HSE06 predicts that the (010) surface of NaBi₂NbO₆ (sodium bismuth niobium oxide) [P2₁/c, #14] (t_film = 12.1 Å) has a VBM depth below vacuum of 6.38 eV.
HSE06 gives Hg₃Zn₄Te₇ (mercury zinc telluride) [Cm, #8] a theoretical widest gap in the density of states around EF of 1.032 eV and a theoretical highest occupied to lowest unoccupied eigenvalue gap of 1.032 eV.
PET-OMat-S (machine-learned potential) predicts that Si_{Sn}⁰ (site 4 of 5) in Sn₅Ge₄Si [Cm, #8] (30-atom cell, chemical potentials of the pure elements) has a ΔEf of 0.29 eV.
r²SCAN predicts that the (101̄0) surface of Sc-Pd-Ag-In compound Sc₄Pd₂AgIn [R3̄m, #166] (t_film = 5.5 Å) has a theoretical bandgap energy of 0.00 eV.
LDA predicts that P_{O} (site 4 of 4) in post-titanite CaGe₂O₅ (site fraction 1/20) has a total magnetic moment per cell of 1 μB and a max. atomic spin moment ms of 0.789 μB.
r²SCAN predicts that P_{Te} in Cs₂PbTe₂ (cesium lead telluride) [C2/c, #15] (site fraction 1/12) has a ΔE_sub of 2.15 eV.
HSE06 predicts that a (100)-oriented slab of magnesium tin nitride (thickness ≈ 9 Å, indexed as {10-10} in the underlying hexagonal cell, Pb substituted for the outermost Sn) has a VBM depth below vacuum of 5.15 eV.
r²SCAN predicts that the (001) surface of YNi4P2 [P42/mnm] (7.1 Å film) has a ⟨dNN⟩ of 2.300 Å, a slab thickness between the outermost nuclei of 5.580 Å and a minimum nearest-neighbour distance of 2.182 Å.
PBEsol predicts that the (110) surface of Nb-Rh compound Nb₃Rh [Fm3̄m, #225] (t_film = 6.8 Å) has an E_surf of 2.55 J/m².
MACE-MPA-0 (machine-learned potential) gives the (010) surface of La₂ZnSi (lanthanum zinc silicide) [P2₁/m, #11] (t_film = 8.2 Å) an E_surf of 0.83 J/m².
PBEsol gives SrScPt2In [I-4m2] a N(E) within ~0.4 eV of EF of 0.647 states/eV per atom.
PBEsol predicts that the (11-20) surface of BaVF6 [R-3] (3.7 Å film) has an electron affinity χ of 5.29 eV.
SevenNet-l3i5 (machine-learned potential) gives Mg_{Ca} (6-fold site) in Ca₄PdO₆ (calcium palladium oxide) [R3̄c, #167] (site fraction 1/16) a ΔE_sub of 0.63 eV.
vdW-DF2 predicts that the Ti-Pd-Ni compound Ti₃PdNi₂ [P4/mmm, #123] has a N(E) within ~0.2 eV of EF of 1.421 states/eV per atom.
PBEsol gives a (101)-oriented slab of Sr-Ag compound Sr₂Ag (ca. 10 Å thick, outermost strontium exchanged for lanthanum) a theoretical bandgap energy of 0.00 eV.
HSE12 gives Sc₂TeSe [P6̄m2, #187] a N(E) within ~0.4 eV of EF of 0.424 states/eV per atom.
PBEsol predicts that the (0001) surface of Au₆GeBi₂ [P3̄m1, #164] (t_film = 12.3 Å) has a vacuum work function of 4.65 eV.
PET-OMAD-S (machine-learned potential) gives the (001) surface of Hf-Pt compound HfPt₂ [I4/mmm, #139] (t_film = 13.0 Å) an E_surf of 1.82 J/m².
r²SCAN gives the (010) surface of Sr-Au-Ga-Sn compound SrAuGa₂Sn [Imm2, #44] (t_film = 9.3 Å) a vacuum work function of 3.85 eV.
r²SCAN predicts that In_{Ga}⁰ (site 1 of 6) in InGa₆As₆Sb [Cm, #8] (calculated in a cell of 42 atoms) has an avg. 1NN radial relaxation around the defect (+ outward, − inward) of 0.136 Å and a maximum host-atom displacement Δr_max of 0.155 Å.
OFR2 gives V_{Ni}⁰ in Co-Ni compound Co₅Ni [P6̄2m, #189] (calculated in a cell of 36 atoms) a N(E) within ~0.4 eV of EF of 0.879 states/eV per atom, a spin polarization P close to the Fermi level of -63.61 %, a total magnetic moment per cell of 53.05 μB and a max. atomic spin moment ms of 1.714 μB.
PBEsol predicts that Fe substituting for Ni (next to 8 Ni and 4 Ti) in TiNi6Ge [P4/mmm] (1 in 24) has a unit cell dimension a of 3.547 Å, a unit-cell edge length c of 7.071 Å, a mean dopant–neighbour distance over the 12 closest atoms of 2.511 Å and a relative variation of the volume per atom of 0.148 %.
PBEsol predicts that Hf₂ZrTiGe₄O₁₆ [Pmm2, #25] has an electron effective mass of 0.82 m_0.
PBEsol gives the (111) surface of L12 TaRh₃ (t_film = 6.7 Å) a N(E) within ~0.2 eV of EF of 0.999 states/eV per atom.
PBEsol+DMFT predicts that W_{Ga} in D019 Mn₃Ga (site fraction 1/6) (remark: not the ground state) has a max. long-lived d moment (PM state) of 3.296 μB and a max. d-shell μ_inst of 3.513 μB.
LDA predicts that the Ba-Mg-Cu compound Ba₂MgCu₂ [P4/mbm, #127] has a N(E) within ~0.4 eV of EF of 0.681 states/eV per atom.
r²SCAN-L gives Ge2Si7C [R3m] a N(E) within ~0.4 eV of EF of 0.057 states/eV per atom.
vdW-DF3-opt2 gives InAu₂Sb (indium gold antimonide) [R3̄m, #166] (remark: doubtful: it includes the strain energy of another functional's geometry) a formation enthalpy of -0.08 eV/atom.
r²SCAN+SOC gives Nᵢ⁰ in Pd-Ga-Al compound Pd₄GaAl₃ [R3, #146] (calculated in a cell of 32 atoms) a N(E) within ~0.4 eV of EF of 0.223 states/eV per atom.
PBEsol+DMFT gives V_{Te}⁰ (next to 1 Mn and 5 Sn) in MnSn₄Te₅ (manganese tin telluride) [I4, #79] (calculated in a cell of 30 atoms) (remark: not the ground state) a max. long-lived d moment (PM state) of 4.762 μB and a max. d-shell μ_inst of 4.789 μB.
PBEsol predicts that Cdᵢ⁰ in Mg₂Cd₂Se₃Te [Cm, #8] (32-atom cell, chemical potentials of the pure elements) has a ΔEf of 2.06 eV.
HSE12 gives the (112̄0) surface of BeCd₃S₂Te₂ [R3m, #160] (t_film = 8.4 Å) (remark: doubtful: it includes the strain energy of another functional's geometry) an E_surf of 0.24 J/m².